Simulation summary

zinc iron chromium oxide (ZnFe2CrO6) in R3
functional: MACE-MPA-0 (machine-learned potential)
lowest optical-branch frequency at the BZ center (negative for an imaginary mode): 94.20 cm⁻¹

Ca3MgZn2N2As2 in Pm
functional: DFT (PBEsol)
average volume per atom: 18.0 A^3/atom

FeO2Br in C2/m, on the lattice of FeO2I
functional: HSE06 hybrid DFT
largest atomic spin magnetic moment: 4.210 μ_B

lead aluminum tantalum oxide (Pb2AlTaO6) in P4/mmm
functional: SevenNet-l3i5 (machine-learned potential)
second-order elastic constant C44: 96.18 GPa
VRH Poisson's ratio: 0.265
polycrystalline longitudinal sound velocity: 5.607 km s⁻¹
v_t (polycrystal): 3.168 km s⁻¹
θ_D from the mean sound velocity: 451.0 K